DFT results

Within r2SCAN+rVV10, the reaction Ga(CH3)3(g) → Ga(CH3)2* + CH3* (dissociative adsorption; Ga(CH3)2 goes to the P atom and CH3 to the In atom) at two bonded surface atoms (bare In and bare P) on bare InP (110) surface (A_cell = 1.47 nm²) is found to have a TS bond length of the new Ga-P bond of 2.44 Å, a TS bond length of the new C-In bond of 2.32 Å and a TS bond length of the scissile Ga-C bond of 2.38 Å.